DFT (PBE) run on NiTmB₂ (Pnma, orthorhombic) finished: E_f = -0.52 eV/atom
DFT (PBE) run on Pb₂Cu₄Zr₃ (P6̄2m, hexagonal) (remark: doubtful: it includes the strain energy of another functional's geometry) finished: E_f = -0.10 eV/atom
SCAN run on NiIrSi₄ (R3̄m, rhombohedral) (remark: doubtful: it includes the strain energy of another functional's geometry) finished: E_f = -0.49 eV/atom
DFT (PBEsol) run on Bi4OSe5, sheet finished: E_f = -0.45 eV/atom
SCAN run on PdPtSi₂ (P2₁, monoclinic) (remark: doubtful: it includes the strain energy of another functional's geometry) finished: E_f = -0.72 eV/atom
r2SCAN meta-GGA run on ordered Ta₀.₂₅Nb₀.₇₅O₂ (Cmmm, orthorhombic) (remark: doubtful: it includes the strain energy of another functional's geometry) finished: E_f = -2.70 eV/atom
r2SCAN meta-GGA run on NbTiN₂ (C2/m, monoclinic) finished: E_f = -1.54 eV/atom
DFT (PBEsol) run on Sb₂Te₃ (antimony(III) telluride), atomically thin sheet finished: E_f = -0.08 eV/atom